DFT results

When HfVO₄ (C2/m) is calculated with r2SCAN+U, the Λ_50 (r2SCAN+U phonon BTE, 300 K) is 54.7 nm, the four-phonon contribution to the total scattering rate of heat-carrying phonons at 300 K (BTE, r2SCAN+U) is 7.9 % and the κ_L/κ_L,bulk for 50 nm grains at 300 K (r2SCAN+U) is 52.8 %. We ran r2SCAN+U on ZnMnSn₂O₆ (R3) and found that its Λ_50 (r2SCAN+U phonon BTE, 300 K) is 45.2 nm and its four-phonon contribution to the total scattering rate of heat-carrying phonons at 300 K (BTE, r2SCAN+U) is 11.1 %. We ran r2SCAN+U on Ni3(AsO4)2 (Cmce) and found that its Λ_50 (r2SCAN+U phonon BTE, 300 K) is 80.4 nm and its four-phonon contribution to the total scattering rate of heat-carrying phonons at 300 K (BTE, r2SCAN+U) is 3.0 %. When ZnNiGeO4 (P4122) is calculated with r2SCAN+U, the Λ_50 (r2SCAN+U phonon BTE, 300 K) is 179.8 nm and the four-phonon contribution to the total scattering rate of heat-carrying phonons at 300 K (BTE, r2SCAN+U) is 2.9 %. When ZnFeGe₂O₆ (C2/c) is calculated with r2SCAN+U, the Λ_50 (r2SCAN+U phonon BTE, 300 K) is 34.7 nm and the four-phonon contribution to the total scattering rate of heat-carrying phonons at 300 K (BTE, r2SCAN+U) is 10.3 %. We ran r2SCAN+U on monoclinic Gd₂MoO₆ and found that its Λ_50 (r2SCAN+U phonon BTE, 300 K) is 26.2 nm, its four-phonon contribution to the total scattering rate of heat-carrying phonons at 300 K (BTE, r2SCAN+U) is 4.7 % and its r2SCAN+U isotope effect P = κ_pure/κ_nat − 1 on the lattice thermal conductivity at 300 K is 0.4 %. We ran r2SCAN+U on MgCo₂Tc₂O₈ (Imm2) and found that its Λ_50 (r2SCAN+U phonon BTE, 300 K) is 118.0 nm and its four-phonon contribution to the total scattering rate of heat-carrying phonons at 300 K (BTE, r2SCAN+U) is 1.8 %. When quadruple perovskite NdCu₃Fe₄O₁₂ is calculated with r2SCAN+U, the Λ_50 (r2SCAN+U phonon BTE, 300 K) is 70.2 nm and the four-phonon contribution to the total scattering rate of heat-carrying phonons at 300 K (BTE, r2SCAN+U) is 3.0 %. We ran r2SCAN+U on CaCu₂V₂O₈ (P2₁/c) and found that its Λ_50 (r2SCAN+U phonon BTE, 300 K) is 14.9 nm and its four-phonon contribution to the total scattering rate of heat-carrying phonons at 300 K (BTE, r2SCAN+U) is 17.0 %. We ran r2SCAN+U on ScMoO₂ (C2/c) and found that its Λ_50 (r2SCAN+U phonon BTE, 300 K) is 87.7 nm and its four-phonon contribution to the total scattering rate of heat-carrying phonons at 300 K (BTE, r2SCAN+U) is 8.4 %. We ran r2SCAN+U on LiNi₃O₄ (C2/m) and found that its Λ_50 (r2SCAN+U phonon BTE, 300 K) is 44.9 nm and its r2SCAN+U four-phonon scattering fraction for heat-carrying modes at 300 K is 9.25 %. When Mn₅Cr₄O₁₂ (P-1) is calculated with r2SCAN+U, the Λ_50 (r2SCAN+U phonon BTE, 300 K) is 97.5 nm, the four-phonon contribution to the total scattering rate of heat-carrying phonons at 300 K (BTE, r2SCAN+U) is 3.2 % and the r2SCAN+U isotope effect P = κ_pure/κ_nat − 1 on the lattice thermal conductivity at 300 K is 0.16 %. When Mg2MnSbO6 (P1) is calculated with r2SCAN+U, the Λ_50 (r2SCAN+U phonon BTE, 300 K) is 57.0 nm and the four-phonon contribution to the total scattering rate of heat-carrying phonons at 300 K (BTE, r2SCAN+U) is 4.0 %. We ran r2SCAN+U on Cs3Mn3V4O16 (P-1) and found that its Λ_50 (r2SCAN+U phonon BTE, 300 K) is 2.1 nm, its four-phonon contribution to the total scattering rate of heat-carrying phonons at 300 K (BTE, r2SCAN+U) is 20.5 % and its r2SCAN+U isotope effect P = κ_pure/κ_nat − 1 on the lattice thermal conductivity at 300 K is 0.2 %. We ran r2SCAN+U on Mn2VO5 (C2/c) and found that its Λ_50 (r2SCAN+U phonon BTE, 300 K) is 7.9 nm and its four-phonon contribution to the total scattering rate of heat-carrying phonons at 300 K (BTE, r2SCAN+U) is 13.0 %. When BaMn₂Si₂O₇ (C2/c) is calculated with r2SCAN+U, the Λ_50 (r2SCAN+U phonon BTE, 300 K) is 25.4 nm and the four-phonon contribution to the total scattering rate of heat-carrying phonons at 300 K (BTE, r2SCAN+U) is 17.4 %.